Calculated properties

* LiMg₄Fe₂H₁₃ (P6₃/mmc): r2SCAN meta-GGA shortest Fe–H bond length 1.55 Å, shortest Mg–H bond length 1.83 Å, shortest Li–H bond length 2.09 Å
* Na₂UHf₂Se₆ (C2/m): r2SCAN+rVV10 shortest Hf–Se bond length 2.70 Å, shortest U–Se bond length 2.88 Å, shortest Na–Se bond length 2.90 Å
* Y₄Rh (I4/m): r2SCAN meta-GGA shortest Y–Rh bond length 2.96 Å
* PaO(PO₄) (C2/c): r2SCAN meta-GGA shortest P–O bond length 1.53 Å, shortest Pa–O bond length 2.09 Å
* SrNpTiO₆ (P-31c): r2SCAN meta-GGA shortest Ti–O bond length 1.97 Å, shortest Np–O bond length 2.06 Å, shortest Sr–O bond length 2.55 Å
* Rb₅ErHfMo₆O₂₄ (R-3c): r2SCAN meta-GGA shortest Mo–O bond length 1.73 Å, shortest Hf–O bond length 2.07 Å, shortest Er–O bond length 2.22 Å, shortest Rb–O bond length 2.91 Å
* K2TlMoF6 (P21/c): r2SCAN+U shortest Mo–F bond length 2.07 Å, shortest K–F bond length 2.62 Å, shortest Tl–F bond length 2.65 Å
* C10H6N2O4Se2 (P21/c): r2SCAN+rVV10 shortest C–H bond length 1.09 Å, shortest C–O bond length 1.21 Å, shortest C–C bond length 1.34 Å, shortest C–N bond length 1.38 Å, shortest C–Se bond length 1.88 Å
* Cs₃Mg₂Br₇ (I4/mmm): r2SCAN+rVV10 shortest Mg–Br bond length 2.64 Å, shortest Cs–Br bond length 3.59 Å
* YAu₃ (Pmmn): r2SCAN meta-GGA shortest Au–Au bond length 2.93 Å, shortest Y–Au bond length 2.99 Å
* Ta₆PtSn (Pm-3): r2SCAN meta-GGA shortest Ta–Ta bond length 2.58 Å, shortest Ta–Pt bond length 2.91 Å, shortest Ta–Sn bond length 2.93 Å
* RbMnVO₄ (P6₃): r2SCAN+U shortest V–O bond length 1.69 Å, shortest Mn–O bond length 2.00 Å, shortest Rb–O bond length 2.86 Å